When yttrium titanium oxide (YTiO) [P4/nmm] is calculated with PBEsol (remark: without LO-TO splitting), the highest zone-center phonon frequency is 359 cm-1. When indium aluminum nitride (InAl<sub>2</sub>N<sub>3</sub>) [P-3m1] (uniaxial [11-20] strain of +0.8%) is calculated with r2SCAN, the mean transverse strain is -0.169 %. When copper scandium telluride (CuScTe<sub>2</sub>) [I-42d] is calculated with r2SCAN, the density is 4.969 g/cm³, the mean distance to the nearest neighbour is 2.658 Å, the lattice constant a is 6.238 Å, the lattice constant c is 12.49 Å and the mean distance from the Sc site to its 4 nearest neighbours is 2.802 Å. When yttrium thallium sulfide (YTlS<sub>2</sub>) [R-3m] is calculated with HISS, the computed band gap is 2.24 eV. When D022-Mn3Ga [I4/mmm] is calculated with r2SCAN+rVV10, the volume is 13.1 Å³/atom. We ran HISS on Pd<sub>3</sub>Pt<sub>3</sub>Cu<sub>2</sub> intermetallic [Immm] and found that its density of states within about 0.4 eV of the Fermi level is 0.625 states/eV per atom, its highest zone-centre vibration of the computed cell is 231.9 cm⁻¹ and its energy of mixing from Pt3Cu and Pd3Cu in the P4/mmm structure is -7.941 meV/atom. When HfTaMo<sub>2</sub> intermetallic [Fm-3m] is calculated with PBEsol, the phonon-limited resistivity at 300 K is 10.7 μΩ cm. We ran HSE06 on PbSnGe<sub>2</sub>Si<sub>8</sub> [P1] (+2.4% (010) biaxial strain) and found that its volume is 23.7 Å³/atom. We ran PET-OMAD-S (machine-learned potential) on Nb<sub>4</sub>CN [I-4m2] and found that its elastic constant C44 is 67.61 GPa, its Poisson's ratio (Hill average) is 0.341, its longitudinal speed of sound in a polycrystal is 6.000 km/s, its transverse speed of sound in a polycrystal is 2.949 km/s and its elastic Debye temperature is 411.7 K. When IrRh<sub>7</sub> intermetallic [Fm-3m] is calculated with rMS-RPBEl, the formation energy is -0.01 eV/atom. We ran HSE06 on In4NP2Sb [P3m1] and found that its bulk modulus is 66 GPa. We ran HSE06 on rubidium sodium barium fluoride (Rb<sub>2</sub>NaBaF<sub>6</sub>) [Fm-3m] and found that its formation energy is -2.64 eV/atom.